DFT results

baddeleyite (ZrO2), H_i-Nb_Zr complex, charge -1, spin 1/2, about C1 symmetry, nucleus: H with 1 Nb at 1.77 Å and 1 Zr at 2.25 Å, part of the defect, 1.77 Å from the atom with the most spin / HSE06 hybrid DFT / smallest-magnitude principal value of the ¹H hyperfine tensor -23.3 MHz / intermediate-magnitude principal value of the ¹H hyperfine tensor -49.3 MHz / ¹H principal hyperfine coupling constant (largest in magnitude) -50.9 MHz